DFT results

Q: What does r2SCAN give for Hf2PdN (Cmcm)?
A: The lattice constant a is 3.177 Å, the b is 16.70 Å, the cell parameter along the c axis is 4.503 Å, the volumetric mass density is 13.27 g/cm3, the mean nearest-neighbor separation is 2.356 Å and the minimum distance from Pd to its nearest neighbors is 2.712 Å.

Task: estimate the SevenNet-l3i5 (machine-learned potential) result for Sr$_{9}$Te$_{2}$SeC$_{9}$ (P-62m) (remark: without LO-TO splitting).
Answer: highest optical phonon frequency at Γ 1766 cm-1

Q: What does SevenNet-l3i5 (machine-learned potential) give for ordered ZnGeP$_{0.5}$As$_{1.5}$ (C2)?
A: The E$_{form}$ is -0.18 eV per atom.

Q: What does HSE06 give for NaSr$_{2}$Pb$_{2}$B$_{3}$N$_{6}$ (Fmmm)?
A: The lattice constant a is 7.558 Å, the b is 10.63 Å, the cell parameter along the c axis is 10.73 Å, the volumetric mass density is 5.613 g/cm3 and the mean nearest-neighbor separation is 1.810 Å.

Task: estimate the HISS result for Co$_{4}$Pd$_{3}$Ni$_{3}$ (P3m1).
Answer: near-Fermi-level density of states (DOS, window half-width ≈ 0.2 eV) 0.265 states/eV per atom, spin polarization near the Fermi level -23.61 % and max. atomic spin moment m$_{s}$ 2.092 μB

Task: estimate the vdW-DF3-opt2 result for ZnAu$_{2}$Ga (P6$_{3}$/mmc) (at 10 GPa).
Answer: near-Fermi-level density of states (DOS, window half-width ≈ 0.2 eV) 0.186 states/eV per atom

Task: estimate the PBEsol result for Hf5RhRu4 (P4/mmm) (-2% biaxial strain in the (001) plane) (remark: doubtful).
Answer: near-Fermi-level density of states (DOS, window half-width ≈ 0.2 eV) 0.476 states/eV per atom

Q: What does r2SCAN give for Ag$_{2}$Al$_{5}$ (C2/m)?
A: The near-Fermi-level density of states (DOS, window half-width ≈ 0.2 eV) is 0.354 states/eV per atom.